Computed values

At the DFT-HSE06 level, the C1 Zr2 (11-20) surface in R-3m (6.6 Å thick film) shows a mean density of states in a window of roughly ±0.2 eV centred on EF of 0.623 states/eV per atom.